First-principles data

compound  space group  functional  result
orthorhombic intermetallic La₃YIn  Cmcm, orthorhombic  r2SCAN meta-GGA  field gradient Vzz (Y) 3.31 ×10²¹ V/m²; field gradient's asymmetry (Y) 0.48; field gradient Vzz (In) 5.08 ×10²¹ V/m²; field gradient's asymmetry (In) 0.73; quadrupole coupling size (In) 94.9 MHz; highest NQR line (In) 15.1 MHz
rhombohedral Tl₃(B₁₂H₁₂)Cl  R3̄m, rhombohedral  r2SCAN meta-GGA  field gradient Vzz (Tl) -6.51 ×10²¹ V/m²; field gradient's asymmetry (Tl) 0.16; field gradient Vzz (Cl) -0.59 ×10²¹ V/m²; field gradient's asymmetry (Cl) 0.00; quadrupole coupling size (Cl) 1.17 MHz; highest NQR line (Cl) 0.587 MHz